Calculated properties

a-InGaZnO4 obtained at a quenching rate of 3 K ps⁻¹, O atom (bonded to 1 In, 1 Ga and 1 Zn; 3.19 Å from the defect) at an O vacancy holding one H (charge -1; as H on metal; the missing O was bonded to 3 In; nearest metals In at 1.9 Å, In at 1.9 Å, In at 2.0 Å, Zn at 2.9 Å and Ga at 3.5 Å)
functional: r²SCAN
remark: such values missed their lab check; a learned potential made the glass; metals trap two of the electrons, and in HSE06 such forms are almost never as stable as charge +1; includes a lasting rearrangement of the glass
quadrupole coupling C_Q of ¹⁷O: 4.59 MHz
field-gradient asymmetry η: 0.28